crystal	case	method	result
gaseous MoO2Cl(OtBu)	name: (tert-butoxo)chlorodioxomolybdenum	ωB97M-V without VV10//ωB97X-D3(BJ)	permanent electric dipole moment 4.25 D
an isolated pair of neutral Br and La atoms	lowest electronic state found, positive if the La end is positive	scalar-relativistic r2SCAN	electric dipole moment μ(r = 2.2 Å) 2.27 D; electric dipole moment μ(r = 2.4 Å) 3.10 D
gaseous GaCl3(NH2Me)	-	PBE0-D3(BJ)	total dipole moment 6.34 D; HOMO level -8.58 eV; theoretical HOMO–LUMO gap 7.55 eV; zero-point vibrational energy 189.5 kJ/mol; S° at T = 298 K 412 J/(mol K); harmonic frequency of the mode with the highest IR intensity 417 1/cm
an isolated pair of neutral Ga and As atoms	lowest electronic state found, positive if the As end is positive	scalar-relativistic r2SCAN	electric dipole moment μ(r = 2 Å) -1.18 D; electric dipole moment μ(r = 2.2 Å) -1.59 D
gaseous SiI(CH3)3	-	PBE0-D3(BJ)	dipole moment (magnitude) 2.59 D; HOMO energy -7.28 eV; theoretical HOMO-LUMO gap 6.92 eV; ZPE 293.5 kJ/mol; standard-state entropy at 298 K 381 J/(mol K)
gaseous BF(OH)2	-	PBE0-D3(BJ)	total dipole moment 1.85 D; HOMO level -9.79 eV; theoretical HOMO–LUMO gap 9.36 eV; zero-point vibrational energy 97.6 kJ/mol; S° at T = 298 K 276 J/(mol K); harmonic frequency of the mode with the highest IR intensity 1448 1/cm
isolated neutral As–Tc atom pair	sign convention: + for a positive Tc end, state: lowest found	scalar-relativistic r2SCAN	electric dipole moment μ(r = 0.3 Å) -3.60 D; electric dipole moment μ(r = 0.35 Å) 0.98 D; electric dipole moment μ(r = 0.4 Å) 0.64 D; electric dipole moment μ(r = 0.45 Å) 0.03 D; electric dipole moment μ(r = 0.5 Å) -1.08 D; electric dipole moment μ(r = 0.6 Å) -2.45 D
gaseous GeH(NH2)3	name: triaminogermane	ωB97M-V without VV10//ωB97X-D3(BJ)	permanent electric dipole moment 1.00 D
gaseous Zr(CH3)F3	-	ωB97X-D3(BJ)	magnitude of the dipole moment 1.11 D
gaseous TiCl3(acac)	acac: acetylacetonato	PBE0-D3(BJ)	total dipole moment 7.59 D; HOMO level -7.92 eV; theoretical HOMO–LUMO gap 4.84 eV; zero-point vibrational energy 308.4 kJ/mol; S° at T = 298 K 498 J/(mol K); harmonic frequency of the mode with the highest IR intensity 1653 1/cm
gaseous Hf(NMe2)3	-	PBE0-D3(BJ)	total dipole moment 0.32 D; HOMO level -4.00 eV; theoretical HOMO–LUMO gap 3.04 eV; zero-point vibrational energy 639.5 kJ/mol; S° at T = 298 K 534 J/(mol K); harmonic frequency of the mode with the highest IR intensity 2971 1/cm
isolated neutral Sr–Re atom pair	sign convention: + for a positive Re end, state: lowest found	scalar-relativistic r2SCAN	electric dipole moment μ(r = 0.8 Å) -0.16 D; electric dipole moment μ(r = 0.9 Å) -0.60 D; electric dipole moment μ(r = 1 Å) -0.39 D; electric dipole moment μ(r = 1.1 Å) -0.15 D; electric dipole moment μ(r = 1.2 Å) -0.13 D; electric dipole moment μ(r = 1.3 Å) -0.34 D
gaseous Ga(iPr)3	name: triisopropylgallium	ωB97M-V without VV10//ωB97X-D3(BJ)	permanent electric dipole moment 0.36 D
isolated neutral Ru–Xe atom pair	sign convention: + for a positive Xe end, state: lowest found	scalar-relativistic r2SCAN	electric dipole moment μ(r = 0.8 Å) 3.18 D; electric dipole moment μ(r = 0.9 Å) 3.78 D; electric dipole moment μ(r = 1 Å) 2.73 D; electric dipole moment μ(r = 1.1 Å) 1.08 D; electric dipole moment μ(r = 1.2 Å) 0.76 D; electric dipole moment μ(r = 1.3 Å) 0.12 D
isolated neutral He–F atom pair	sign convention: + for a positive F end, state: lowest found	scalar-relativistic r2SCAN	electric dipole moment μ(r = 1.2 Å) -0.76 D; electric dipole moment μ(r = 1.3 Å) -0.65 D; electric dipole moment μ(r = 1.4 Å) -0.53 D; electric dipole moment μ(r = 1.5 Å) -0.42 D; electric dipole moment μ(r = 1.6 Å) -0.33 D; electric dipole moment μ(r = 1.8 Å) -0.19 D
isolated neutral Nb–I atom pair	sign convention: + for a positive I end, state: lowest found	scalar-relativistic r2SCAN	electric dipole moment μ(r = 1.4 Å) 0.70 D; electric dipole moment μ(r = 1.5 Å) -0.45 D; electric dipole moment μ(r = 1.6 Å) -0.76 D; electric dipole moment μ(r = 1.8 Å) -1.24 D; electric dipole moment μ(r = 2 Å) -1.57 D; electric dipole moment μ(r = 2.2 Å) -2.04 D
gaseous SiH3(NH2)	name: aminosilane	ωB97M-V without VV10//ωB97X-D3(BJ)	permanent electric dipole moment 1.26 D
an isolated pair of neutral O and Tl atoms	lowest electronic state found, positive if the Tl end is positive	scalar-relativistic r2SCAN	electric dipole moment μ(r = 0.5 Å) 3.25 D; electric dipole moment μ(r = 0.6 Å) 2.86 D; electric dipole moment μ(r = 0.7 Å) 2.86 D; electric dipole moment μ(r = 0.8 Å) -1.36 D; electric dipole moment μ(r = 0.9 Å) -1.21 D; electric dipole moment μ(r = 1 Å) -0.85 D
gaseous OsBr2	name: osmium dibromide	ωB97M-V without VV10//ωB97X-D3(BJ)	permanent electric dipole moment 0.01 D
gaseous InMe(iPr)	name: isopropyl(methyl)indium	ωB97M-V without VV10//ωB97X-D3(BJ)	permanent electric dipole moment 0.40 D
gaseous GeI2	-	PBE0-D3(BJ)	total dipole moment 1.55 D; HOMO level -7.33 eV; theoretical HOMO–LUMO gap 4.00 eV; zero-point vibrational energy 3.2 kJ/mol; S° at T = 298 K 332 J/(mol K); harmonic frequency of the mode with the highest IR intensity 232 1/cm
gaseous AuO	name: gold monoxide	ωB97M-V without VV10//ωB97X-D3(BJ)	permanent electric dipole moment 3.86 D
gaseous AuMe3(OH2)	-	PBE0-D3(BJ)	total dipole moment 3.14 D; HOMO level -6.24 eV; theoretical HOMO–LUMO gap 5.15 eV; zero-point vibrational energy 350.8 kJ/mol; S° at T = 298 K 424 J/(mol K); harmonic frequency of the mode with the highest IR intensity 477 1/cm
gaseous SnI4	name: tin tetraiodide	ωB97M-V without VV10//ωB97X-D3(BJ)	permanent electric dipole moment 0.02 D